Formula; Space group; Case; Functional; IP [eV]
Cs2Al2O(PO4)2; P-1; (1-10) surface, ending in O over Cs and P, from the bulk band edges; HSE06; 8.00
orthorhombic B2 Ba1 Ga2 O7; Cmcm; (100)-oriented surface, top layer half a plane of BaO, then B, from the bulk band edges; HSE06; 6.87
monoclinic Li2 Se3 Sn1; Cc; (111̄)-oriented surface, top layer 2 Se, then 2 Li, from the bulk band edges; r²SCAN+rVV10; 6.01
tetragonal Ru₂Ge₃; -; (102)-oriented surface, top layer half a plane of Ge, then Ge and Ge, from the bulk band edges; HSE06; 4.28